DFT results

formula  system  functional  remark  ⁶⁷Zn C_Q [MHz]
a-InGaZnO$_4$ model prepared by cooling at 3 K/ps  Zn atom (bonded to 4 O; 3.07 Å from the defect) at interstitial H (charge -1; as a hydroxyl; nearest metals Ga at 2.4 Å, In at 2.6 Å, Ga at 2.7 Å, Ga at 2.9 Å and Zn at 3.1 Å)  HSE06 on r²SCAN geometries  such values missed their lab check; a learned potential made the glass; metals trap two of the electrons, and in HSE06 such forms are almost never as stable as charge +1  16.5